Crystal  Case  Method  Remark  Result
InGaZnO4 in a low-density amorphous state at 5.24 g/cm³  Zn atom (neighbours O at 1.94, 1.98, 2.00 and 2.09 Å; nearest metal Zn at 3.26 Å; 4.59 Å from the defect) at an O vacancy holding one H (charge 0; as H on metal; the missing O was bonded to 2 Ga and 1 Zn; nearest metals Ga at 2.1 Å, Ga at 2.5 Å, Zn at 2.7 Å, Ga at 3.4 Å and In at 3.4 Å)  HSE06 on r²SCAN geometries  a learned potential made the glass; this form is never the stable one in HSE06  net s spin on the atom (in its PAW sphere) 0.004 electrons; net p spin on the atom (in its PAW sphere) 0.003 electrons; net d spin on the atom (in its PAW sphere) 0.002 electrons
a-In–Ga–Zn–O with cation ratio In:Ga:Zn = 2:3:1  H atom (neighbours Ga at 1.67 Å (which has 4 O); nearest O at 2.43 and 2.56 Å) at an O vacancy holding one H (charge 0; as H on metal; the missing O was bonded to 1 In, 2 Ga and 1 Zn; nearest metals Ga at 1.9 Å, Zn at 2.1 Å, Ga at 2.5 Å, In at 2.7 Å and Ga at 3.3 Å)  HSE06 on r²SCAN geometries  a learned potential made the glass; it may ionize in a larger cell; this form is never the stable one in HSE06  net s spin on the atom (in its PAW sphere) 0.006 electrons
non-crystalline Ga-Zn oxide of metal composition Ga:Zn = 1:5  Zn atom (neighbours O at 1.92, 1.96, 1.99 and 2.10 Å; nearest metal Zn at 2.77 Å; 4.54 Å from the defect) at an O vacancy with one H 3.4 Å away (charge 0; as H on metal; the missing O was bonded to 1 Ga and 3 Zn; the metals nearest to the vacant site are Ga at 1.6 Å, Zn at 1.9 Å, Zn at 2.4 Å, Zn at 2.5 Å and Zn at 3.3 Å)  LAK on r²SCAN geometries  a learned potential made the glass; the structure isn't a minimum in HSE06; this form is never the stable one in HSE06  net s spin on the atom (in its PAW sphere) 0.002 electrons; net p spin on the atom (in its PAW sphere) 0.003 electrons; net d spin on the atom (in its PAW sphere) 0.003 electrons
a-In–Ga–Zn–O with cation ratio In:Ga:Zn = 4:2:3  In atom (neighbours O at 2.13, 2.17, 2.17, 2.18 and 2.26 Å; H at 2.13 Å; nearest metal In at 2.92 Å; 2.03 Å from the defect) at an O vacancy holding one H (charge 0; as H on metal; the missing O was bonded to 3 In; nearest metals In at 2.0 Å, In at 2.0 Å, In at 2.3 Å, Zn at 2.8 Å and Zn at 3.0 Å)  r2SCAN  a learned potential made the glass; it may ionize in a larger cell; this form is never the stable one in HSE06  net s spin on the atom (in its PAW sphere) 0.004 electrons; net p spin on the atom (in its PAW sphere) 0.005 electrons; net d spin on the atom (in its PAW sphere) 0.004 electrons
a-In–Ga–Zn–O with cation ratio In:Ga:Zn = 1:4:1  Zn atom (neighbours O at 1.92, 1.95 and 2.03 Å; nearest metal Ga at 2.56 Å; 2.07 Å from the defect) at an O vacancy with one H 3.7 Å away (charge 0; as H on metal; the missing O was bonded to 3 Ga; the metals nearest to the vacant site are Ga at 1.5 Å, Zn at 2.1 Å, Ga at 2.6 Å, Ga at 3.1 Å and In at 4.0 Å)  LAK on r²SCAN geometries  a learned potential made the glass; this form is never the stable one in HSE06  net s spin on the atom (in its PAW sphere) 0.058 electrons; net p spin on the atom (in its PAW sphere) 0.068 electrons; net d spin on the atom (in its PAW sphere) 0.016 electrons